Simulation summary

Formula  Space group  Case  Functional  Remark  Result  experiment
bare TiN(100)  -  C atom (bonded to 3 F and C; one of 2 alike) of intact adsorbed hexafluoroacetylacetone (enol), coverage 0.86 per nm²  r2SCAN ΔSCF on r2SCAN+rVV10 geometries  not checked against measurements; at best metastable, as a reacted form is lower  core-level C 1s binding-energy shift (relative to C bonded to 3 F and C in gaseous Hhfac, 1.34, 1.34, 1.34 and 1.52 Å from its heavy neighbours, after adding the adsorbate-free surface's work function) -4.19 eV; initial-state part of the C 1s shift (relative to C bonded to 3 F and C in gaseous Hhfac, 1.34, 1.34, 1.34 and 1.52 Å from its heavy neighbours, after adding the adsorbate-free surface's work function) -2.07 eV; final-state (screening) part of the C 1s shift (relative to C bonded to 3 F and C in gaseous Hhfac, 1.34, 1.34, 1.34 and 1.52 Å from its heavy neighbours, after adding the adsorbate-free surface's work function) -2.12 eV  -
MoSi<sub>2</sub>  -  (4 3 -3) facet, C11b structure, unreconstructed, vicinal to (110)  LDA on rescaled PBEsol geometries  not checked against measurements  surface energy 2.70 J m-2  -
4H-SiC  P6<sub>3</sub>mc, No. 186  Au<sub>Si</sub> defect, Si(h) site, total magnetization 1 μ_B (q = -2) and 0 μ_B (q = -3)  HISS  such values missed their lab check  emission bandwidth at 0 K for hole capture by a center of charge -3 0.34 eV  -
dissociation of adsorbed SiH<sub>4</sub> into adsorbed SiH<sub>3</sub> and H on Co/Si-terminated CoSi(100) with 8.5 preadsorbed Cl atoms per nm²  -  lateral cell area: 1.17 nm²  rev-vdW-DF2  not checked against measurements; the surface itself rearranges  reaction energy at infinite separation of the adsorbed species 0.15 eV  -
a 6-atom In cluster on α-cristobalite SiO2(101) with 4.9 single silanols per nm²  -  lowest form found, unreacted with the surface  r2SCAN+rVV10  this method missed its lab check  binding energy per atom relative to isolated adatoms (positive = bound) 1.06 eV; energy required to detach a single atom from the cluster onto the bare surface as an isolated adatom 1.66 eV; energy released per atom on forming the adsorbed cluster from free gas-phase atoms (positive if exothermic) 1.74 eV; binding energy relative to separate adsorbed clusters of 3 and 3 atoms (positive if bound) 2.80 eV  -
amorphous 2:1:1 indium-gallium-zinc oxide  -  Ga atom (bonded to 5 O; 3.97 Å from the defect) at an O vacancy (charge 0; the missing O was bonded to 3 In and 1 Zn; nearest metals In at 1.8 Å, In at 2.0 Å, Zn at 2.1 Å, In at 2.6 Å and Ga at 3.3 Å)  HSE06 on r2SCAN geometries  such values missed their lab check; a learned potential made the glass  ⁷¹Ga NMR quadrupolar coupling parameter C_Q -14.7 MHz  -
CoCl2(10-14) with one added CoCl2 unit  -  reaction Co(py)* + pyridine(g) → Co(py)2* (py = pyridine) at the added Co atom (originally bonded to 4 Cl), 1.49 nm² cell  r2SCAN+rVV10  not checked against measurements  reaction energy of ligand uptake -0.82 eV  -
amorphous Si3N4 with 4.3 NH2 and 4.3 NH per nm², carrying the product of N-H* + Mo(NMe2)4 → N-Mo(NMe2)3* + HNMe2  -  H2 adsorbed, slab cell with a surface area of 1.16 nm²  r2SCAN+rVV10  one patch of a glass that a learned potential made; the reference surface relaxed to a lower form; the slab has a lower form  minimum H(molecule)–Mo(surface) distance 1.83 Å; relative lengthening of the adsorbate's most stretched H-H bond on adsorption 16 %; net Bader charge of the adsorbed molecule -0.13 e  -
MoSSe/WSe<sub>2</sub> heterobilayer with AbA BaB stacking (MoSSe on top, S-Mo-Se from bottom to top)  -  stacking listed bottom to top, anions in uppercase, layers strained to a common in-plane lattice constant  rev-vdW-DF2 with spin-orbit coupling  not checked against measurements  absolute K-point VBM position (referenced to the vacuum above) -4.464 eV; layer 1 contribution to the VBM (layers counted from the bottom) 99 %; layer 2 contribution to the VBM (layers counted from the bottom) 1 %; CBM at K vs. vacuum (top surface) -4.020 eV; layer 1 character of the conduction-band minimum (bottom layer = 1) 0.00 %; layer 2 character of the conduction-band minimum (bottom layer = 1) 100 %  -
a single Mo adatom on one layer of pseudomorphic Co on Cu(111)  -  -  transition-state theory on PBEsol  not checked against measurements; the added element's arrangement is assumed  jump rate per path along the easiest diffusion direction at 25 °C 2.7e+06 s⁻¹; jump rate per path along the easiest diffusion direction at 100 °C 4.5e+07 s⁻¹; jump rate per path along the easiest diffusion direction at 250 °C 1.1e+09 s⁻¹; jump rate per path along the easiest diffusion direction at 400 °C 6.8e+09 s⁻¹  -
gas-phase reaction GeMe3(OH) → GeMe3 + OH  -  -  a collision-limit estimate on ωB97M-V//PBE0-D3(BJ)  not checked against measurements  common logarithm of an upper bound on the high-pressure-limit rate constant in s⁻¹ at 200 °C -31.2; common logarithm of an upper bound on the high-pressure-limit rate constant in s⁻¹ at 300 °C -22.7; common logarithm of an upper bound on the high-pressure-limit rate constant in s⁻¹ at 400 °C -16.8  -
octafluorocyclobutane adsorbed on bare Co(0001)  -  undissociated, 1.19 molecules/nm²  r2SCAN+rVV10  -  min. nonbonded d(F···Co), F in adsorbate, Co in surface 3.08 Å  -
Ta on W's site beside a vacancy of Se in free-standing monolayer 2H-WSe2  -  -  dielectric-dependent range-separated hybrid r2SCAN  a charge is only barely stable  thermodynamically stable charge state with the Fermi level at mid-gap -1 e; most positive thermodynamically stable charge 1 e; smallest stable q (signed) -1 e  -
rearranged form of bare monoclinic HfO2(001), after replacing 11.4 O per nm² by S  -  reaction O(surface) + H2S(g) → S(surface) + H2O(g), 1.05 nm² cell  rev-vdW-DF2//r2SCAN+rVV10  not checked against measurements; a rebuilt layer, which a real surface needn't reach  mean ΔE<sub>rxn</sub> from zero up to this coverage 0.37 eV; mean ΔE<sub>rxn</sub> from 8.5 nm⁻² up to this coverage 0.75 eV  -
the gas-phase dissociative ionization e⁻ + GeHF2Cl → GeF2Cl + H⁺ + 2 e⁻  -  -  CCSD(T)//ωB97X-D3(BJ)  not checked against measurements  thermodynamic threshold energy at 0 K 17.20 eV  -
gaseous BClBr2⁻  -  doublet, anion of: dibromochloroborane  ωB97X-D3(BJ)  -  boron–chlorine distance 1.831 Å; center–ligand internuclear distance R(B–Br) 2.014 Å; Br–B–Br angle 112 deg; smallest angle subtended at boron by its bromine and chlorine neighbours 112 deg; maximum Br-B-Cl angle 113 deg  -
isolated neutral Nb–Ru diatomic system  -  collision: head-on, energy: CM frame, electronic state: lowest found  scalar-relativistic MP2  not checked against measurements  r<sub>min</sub> at 30 eV 1.300 Å; r<sub>min</sub> at 100 eV 1.103 Å; r<sub>min</sub> at 300 eV 0.901 Å; r<sub>min</sub> at 1000 eV 0.675 Å; r<sub>min</sub> at 3000 eV 0.4782 Å  -
amorphous 4:1:1 indium-gallium-zinc oxide  -  In atom (bonded to 6 O at 2.06 to 2.42 Å), melt-quench model no. 3, without defects  DFT (r2SCAN)  such values missed their lab check, which had only other elements; a learned potential made the glass  ¹¹⁵In quadrupole coupling C_Q (eQV_zz/h) 320 MHz; η (EFG) 0.88  -
hydroxylated wurtzite ZnO(0001) with 5.6 bridging OH per nm², after adsorbing 5.5 HF per nm²  -  removal of one surface atom as ZnF2(g), A = 1.08 nm² per surface cell  r2SCAN+rVV10  not checked against measurements; a rebuilt layer, which a real surface needn't reach; an upper bound; the polar slab has an unscreened field  ΔE<sub>removal</sub> at the most favorable site found, with any ligands drawn from the surface 4.40 eV  -
reaction Ru(acac)3(g) + 15/2 H2(g) → Ru(s) + 6 CO(g) + 9 CH4(g)  -  acac: acetylacetonate  ωB97M(2) with measured sublimation enthalpies  the same calculation in ωB97M-V missed its lab check  298 K reaction enthalpy -2.93 eV  -
amorphous In-Ga-Zn oxide (In:Ga:Zn = 3:2:1)  -  O atom (bonded to 1 In, 1 Ga and 1 Zn; 2.53 Å from the defect) at an O vacancy holding one H (charge -1; as H on metal; the missing O was bonded to 2 In and 1 Zn; nearest metals In at 2.0 Å, Zn at 2.3 Å, In at 2.5 Å, Ga at 2.8 Å and Ga at 3.4 Å)  DFT (r2SCAN)  such values missed their lab check; a learned potential made the glass; it may ionize in a larger cell; metals trap two of the electrons, and in HSE06 such forms are almost never as stable as charge +1  oxygen-17 quadrupolar coupling C_Q 5.43 MHz; η (EFG) 0.14  -
boron-containing [1-10] symmetric tilt boundary Σ11(332) in bcc molybdenum  -  interstitially segregated, 4.3 solute atoms per square nanometre  r2SCAN + Landauer transport  this method missed its lab check on pure metals' clean boundaries; may not be converged  Δγ<sub>GB</sub> (specific resistance change from the clean GB) 0.155 fΩ m²; RA product 1.07 fΩ m²; 1 − T̄ (T̄ = mean electron transmission probability) 56.3 %; G/A (Landauer) 0.5262 ×10¹⁵ S/m²  -
substrate-free Hf<sub>0.5</sub>Zr<sub>0.5</sub>O<sub>2</sub> film 5 cation layers thick, cut parallel to the (101) plane of the tetragonal P42/nmc crystal  -  indexed with a = 3.6 Å, b = 3.6 Å, c = 5.2 Å, alternating Hf/Zr layers, coverage of 6 H<sub>2</sub>O per 45 Å² surface cell on each side  LDA on r2SCAN+rVV10 geometries  not checked against measurements  energy measured from the monoclinic (P21/c) bulk and a reservoir of free H<sub>2</sub>O at 0 K -326.4 meV per cation; relative energy of the parent bulk polymorph, referenced to bulk monoclinic P21/c 84.7 meV per cation  -
amorphous 10:1:1 indium-gallium-zinc oxide  -  In atom (neighbours O at 1.98, 2.05, 2.08 and 2.10 Å; nearest metal Ga at 3.17 Å; 3.45 Å from the defect) at interstitial H (charge +1; as a hydroxyl; nearest metals In at 2.6 Å, In at 2.6 Å, Ga at 2.7 Å, In at 3.1 Å and Zn at 3.2 Å)  LAK on r2SCAN geometries  such values missed their lab check, which had only other elements; a learned potential made the glass; the sign means little, as η is near 1  ¹¹⁵In quadrupole coupling C_Q (eQV_zz/h) 224 MHz; η (EFG) 0.99  -
isolated neutral Mg–Pd diatomic system  -  most stable electronic state found, E = 0 for the dissociated atoms  scalar-relativistic r2SCAN  not checked against measurements  E<sub>int</sub> at R = 1.8 Å 0.345 eV; E<sub>int</sub> at R = 2 Å -1.230 eV; E<sub>int</sub> at R = 2.2 Å -1.745 eV  -
Rb  Im-3m, No. 229  -  RPBE  -  a 5.861 Å  a = 5.63 Å (bcc)
IrSi  Pnma, No. 62  N<sub>i</sub> defect, NH<sub>3</sub> and H<sub>2</sub> partial pressures of 1 bar each, compound formation neglected  RPBE on rescaled r2SCAN geometries  not checked against measurements  log₁₀ solubility of N (N/host atomic ratio) at 100 °C -34.8; log₁₀ solubility of N (N/host atomic ratio) at 400 °C -19.0; log₁₀ solubility of N (N/host atomic ratio) at 800 °C -11.4  -
elementary step HN(CH<sub>3</sub>)<sub>2</sub>* → CH<sub>3</sub>NHCH<sub>2</sub>* + H* at the Al/Co-terminated (110) surface of CoAl  -  -  rev-vdW-DF2  this method missed its lab check  E<sub>a</sub> from the adsorbed reactant 0.65 eV; transition-state energy referenced to the vapour-phase reactant -0.44 eV  -
Σ17 (223)[1-10] symmetric tilt boundary of a rock-salt TiC bicrystal  -  -  DFT (r2SCAN)  not checked against measurements  work of cohesion of the perfect crystal across the grain-boundary planes 9.94 J m-2  -
a-SiCN:H (39 at.% H, Si<sub>36</sub>N<sub>22</sub>C<sub>28</sub>H<sub>54</sub>)  -  reaction Si-C + H2O → Si-OH + H-C of one molecule with one Si-C bond, at one 1.91 Å Si–C bond selected for a low transition-state energy, attacked Si coordinated by 1 N and 3 C, leaving C by 4 Si at 99°, 102° and 108° to that bond  PBE0-D3(BJ) on r2SCAN+rVV10 geometries  the same calculation in r2SCAN+rVV10 missed its lab check on reaction energies; the glass is a bond-switching model  reaction energy ΔE referenced to the isolated molecule and the bare glass, negative if favorable -0.22 eV  -
the gas-phase dissociative ionization e⁻ + AuCl(NH3) → Au(NH3) + Cl⁺ + 2 e⁻  -  -  PBE0-D3(BJ)//ωB97X-D3(BJ)  not checked against measurements  thermodynamic threshold energy at 0 K 17.33 eV  -
gaseous SiF3(hmds)  -  hmds: bis(trimethylsilyl)amido  PBE0-D3(BJ)  -  central-atom-to-ligand Si-F distance 1.580 Å; central-atom-to-ligand Si-N distance 1.678 Å; q<sub>IAO</sub> of the central Si 1.96 e; q<sub>Bader</sub>(Si), central atom 3.29 e  -